First-principles data

* NaFePd₂O₆ (#12): r2SCAN+U atomic volume 12 A^3/atom
* reidite-type HfSiO₄: DFT (r2SCAN) volumetric mass density 7.74 g cm⁻³, decomposition energy (negative if stable) 71 meV atom⁻¹ [lab value: density 7.76 g/cm³ (scheelite type)]